Computed values

[DFT (r2SCAN)] amorphous InGaZnO4 with a low mass density of 4.75 g cm⁻³, Ga atom (bonded to 4 O; 3.63 Å from the defect) at an O vacancy holding one H (charge +1; as H on metal; the missing O was bonded to 1 In, 1 Ga and 2 Zn; nearest metals Zn at 1.7 Å, Zn at 1.9 Å, Ga at 2.2 Å, In at 2.5 Å and Zn at 3.1 Å) (remark: not checked against measurements; a learned potential made the glass; without the cell's charged background, about 0.2 eV higher per unit of positive charge; with the core hole its sign may differ): Ga 1s binding energy shift without final-state effects, relative to the Ga average in the defect-free film = 0.07 eV, Ga 1s binding energy shift in the initial-state approximation, relative to the same atom without the defect = 0.01 eV
[r2SCAN-D4/SMD//B3LYP-D4 with no outer waters] aqueous conversion of [GeF(OH)3(H2O)] (trigonal bipyramidal, singlet) to [GeF(OH)3] (tetrahedral, singlet), stoichiometry completed with H₂O(l) (remark: not checked against measurements): standard Gibbs energy change at 25 °C = -3.1 kJ/mol